Formula; Symmetry; Case; Theory; Remark; Orbital contribution to the transverse MR ratio (3-axis avg., B·λ = 100 T·nm) [%]; Orbital contribution to the transverse MR ratio (3-axis avg., B·λ = 1000 T·nm) [%]; Longitudinal orbital MR ratio [ρ(B) − ρ(0)]/ρ(0) at Bℓ = 100 T nm, three-axis mean [%]; Longitudinal orbital MR ratio [ρ(B) − ρ(0)]/ρ(0) at Bℓ = 1000 T nm, three-axis mean [%]
Zr5ZnSb3 (zirconium zinc antimonide); P63/mcm; relaxed using the r2SCAN functional; r²SCAN with spin–orbit coupling + Boltzmann transport with a constant mean free path; not checked against measurements; 4.1; 57; 1.5; 18
Pd3TlH (palladium thallium hydride); Pm-3m; relaxed using the r2SCAN functional; r²SCAN + Boltzmann transport with a constant mean free path; not checked against measurements; 1.3; 54; 0.23; 5.8
intermetallic IrIn3; P42/mnm; relaxed using the r2SCAN functional; r²SCAN with spin–orbit coupling + Boltzmann transport with a constant mean free path; not checked against measurements; 3.0; 100; 1.9; 35
intermetallic ZrTi2Ni9; R-3m; relaxed using the r2SCAN functional; PBEsol + Boltzmann transport with a constant mean free path; not checked against measurements; 1.1; 42; 0.39; 11
intermetallic BaGa4; I4/mmm; relaxed using the r2SCAN functional; r²SCAN + Boltzmann transport with a constant mean free path; not checked against measurements; 4.9; 73; 2.9; 30
CaIrSi3 (calcium iridium silicide); I4mm; relaxed using the r2SCAN functional; LAK + Boltzmann transport with a constant mean free path; not checked against measurements; 1.2; 34; 0.43; 13
BaAu2Sb2; P21/m; r2SCAN structure, axes b < a < c; LAK + Boltzmann transport with a constant mean free path; "not checked against measurements; without dispersion, so weakly bound layers or chains may lie too far apart"; 3.4; 80; 1.3; 24
intermetallic LiMg2Tl; Fm-3m; relaxed using the r2SCAN functional; HSE06 + Boltzmann transport with a constant mean free path; "not checked against measurements; the lattice has imaginary phonons at 295 K in one or more functionals"; 2.8; 87; 1.7; 34
FeSi-type RhSi; -; relaxed using the r2SCAN functional; LAK + Boltzmann transport with a constant mean free path; not checked against measurements; 1.6; 64; 0.33; 5.9
Ni2P; P-62m; r2SCAN structure; LAK + Boltzmann transport with a constant mean free path; not checked against measurements; 1.7; 47; 0.84; 20
Ti2TlC MAX phase; -; relaxed using the r2SCAN functional; r²SCAN with spin–orbit coupling + Boltzmann transport with a constant mean free path; not checked against measurements; 2.1; 67; 0.17; 3.9
intermetallic Ti2Ni2In; P42/mnm; relaxed using the r2SCAN functional; r²SCAN + Boltzmann transport with a constant mean free path; not checked against measurements; 2.1; 34; 1.4; 19
L12 TiRh3; -; relaxed using the r2SCAN functional; LAK + Boltzmann transport with a constant mean free path; not checked against measurements; 0.31; 16; 0.099; 3.3
TaB (tantalum boride); Cmcm; r²SCAN meta-GGA geometry, axes labelled b, a, c from longest to shortest; PBEsol + Boltzmann transport with a constant mean free path; not checked against measurements; 1.3; 48; 0.86; 27
ordered Mg0.5Zn0.5Ag; Fm-3m; relaxed using the r2SCAN functional; HSE06 + Boltzmann transport with a constant mean free path; not checked against measurements; 0.83; 22; 0.27; 9.7
Zr3Al2; P42/mnm; r2SCAN structure; HSE06 + Boltzmann transport with a constant mean free path; not checked against measurements; 3.4; 58; 1.7; 21
NbNiB (niobium nickel boride); Cmcm; r²SCAN meta-GGA geometry, axes labelled b, a, c from longest to shortest; HSE06 + Boltzmann transport with a constant mean free path; not checked against measurements; 2.0; 56; 0.84; 14
intermetallic Sc5Sn3; P63/mcm; relaxed using the r2SCAN functional; PBEsol + Boltzmann transport with a constant mean free path; not checked against measurements; 2.5; 57; 1.0; 19
intermetallic Zr9Ni11; I4/m; relaxed using the r2SCAN functional; r²SCAN with spin–orbit coupling + Boltzmann transport with a constant mean free path; not checked against measurements; 4.5; 120; 2.2; 33
HfCu2P2 (hafnium copper phosphide); P-3m1; relaxed using the r2SCAN functional; r²SCAN + Boltzmann transport with a constant mean free path; not checked against measurements; 2.6; 94; 1.1; 28
intermetallic Lu2Pd2In; P4/mbm; relaxed using the r2SCAN functional; LAK + Boltzmann transport with a constant mean free path; not checked against measurements; 3.4; 62; 1.1; 13
LaRu3B2; P6/mmm; r2SCAN structure; PBEsol + Boltzmann transport with a constant mean free path; not checked against measurements; 1.7; 40; 0.68; 12
hexagonal WC; P-6m2; r2SCAN structure; r²SCAN with spin–orbit coupling + Boltzmann transport with a constant mean free path; not checked against measurements; 0.73; 45; 0.075; 1.8
orthorhombic PtSi; -; r2SCAN-relaxed structure, b < a < c; PBEsol + Boltzmann transport with a constant mean free path; "not checked against measurements; the lattice has imaginary phonons at 295 K in one or more functionals"; 1.3; 33; 0.47; 9.5